Within r2SCAN meta-GGA, tetragonal Ti5In4Al in P4/mmm is found to have a density of electronic states g(E) within roughly 0.2 eV on either side of the Fermi level of 0.742 states/eV per atom.